Calculated properties

DFT-PBEsol gives Mg2O3Zn (space group I4/mmm) (biaxially strained by -0.8% in the (001) plane) (remark: without LO-TO splitting) a highest optical phonon frequency at Γ of 555 cm^-1.
PET-OMat-S (machine-learned potential) gives Na2TaNbO6 (space group P4/mmm) (-2% biaxial strain in the (001) plane) a V/N of 12.3 A^3/atom.
DFT-PBE predicts that ordered ZnS0.5Se0.5 (space group P3m1) (P3m1 ordering, 25% unlike pairs) has a V/N of 21.9 A^3/atom.
DFT-PBE gives AsLi2O6Ta (space group R-3) a frequency of the lowest Γ-point optical mode (negative values denote imaginary frequencies) of 66.72 cm^-1.
PET-MAD-S 1.6 (machine-learned potential) gives Ge5Sn7 (space group Cm) a Voigt–Reuss–Hill shear modulus of 25.78 GPa and a Young's modulus (Voigt–Reuss–Hill average) of 65.67 GPa.
DFT-r2SCAN predicts that ordered Mg0.375Zn0.625O (space group Pm) (Pm ordering, 46% unlike pairs) (remark: doubtful: it includes the strain energy of another functional's geometry) has an E_f of -2.13 eV per atom.
PET-OMat-S (machine-learned potential) gives RuCoIrSi6 (space group I4mm) a C44 of 59.26 GPa.
SevenNet-0 (machine-learned potential) predicts that GeNi3Si2 (space group Pm) has a frequency of the lowest Γ-point optical mode (negative values denote imaginary frequencies) of 91.50 cm^-1.